Simulation summary

[rev-vdW-DF2] ALD surface step N2H4* + F* → NH2NH* + HF* on Ir(111) with 11.6 nm⁻² of preadsorbed F, surface cell area 1.03 nm²: breaking N-H bond distance at the TS = 2.01 Å, d(H–F) at the transition state for the incipient bond = 0.98 Å, modulus of the imaginary harmonic frequency of the transition structure on a rigid slab = 421 cm⁻¹, Q_ads^TS (Bader, net) = 0.21 e, ZPVE correction to the forward barrier height = -0.11 eV
[rev-vdW-DF2] reaction Ta(N(CH3)2)2(NH3)* → Ta(N(CH3)2)2(NH2)* + H* on N-terminated ε-TaN(10-11): breaking N-H bond distance at the TS = 1.49 Å, modulus of the imaginary harmonic frequency of the transition structure on a rigid slab = 954 cm⁻¹, Q_ads^TS (Bader, net) = 0.12 e, ZPVE correction to the forward barrier height = -0.16 eV
[rev-vdW-DF2] reaction Mo((CH3)3CN)(NH3)* → Mo((CH3)3CNH)(NH2)* on Mo/N-terminated β-Mo2N(001): breaking N-H bond distance at the TS = 1.33 Å, d(N–H) at the transition state for the incipient bond = 1.34 Å, modulus of the imaginary harmonic frequency of the transition structure on a rigid slab = 1556 cm⁻¹, Q_ads^TS (Bader, net) = -0.28 e, ZPVE correction to the forward barrier height = -0.15 eV
[rev-vdW-DF2] surface step NH3* + O* → NH2* + OH* on the (10-15) face of ruthenium: breaking N-H bond distance at the TS = 1.45 Å, d(H–O) at the transition state for the incipient bond = 1.12 Å, modulus of the imaginary harmonic frequency of the transition structure on a rigid slab = 604 cm⁻¹, Q_ads^TS (Bader, net) = -0.72 e, ZPVE correction to the forward barrier height = -0.15 eV
[rev-vdW-DF2] the reaction NHNH* → NHN* + H* on Mo(111): breaking N-H bond distance at the TS = 1.35 Å, modulus of the imaginary harmonic frequency of the transition structure on a rigid slab = 1229 cm⁻¹, Q_ads^TS (Bader, net) = -1.21 e, ZPVE correction to the forward barrier height = -0.20 eV
[rev-vdW-DF2] Ti(NH3)I2(ads) → Ti(NH2)I2(ads) + H(ads) on TiN(100) with mixed N/Ti termination: breaking N-H bond distance at the TS = 1.35 Å, modulus of the imaginary harmonic frequency of the transition structure on a rigid slab = 1333 cm⁻¹, Q_ads^TS (Bader, net) = 0.11 e, ZPVE correction to the forward barrier height = -0.14 eV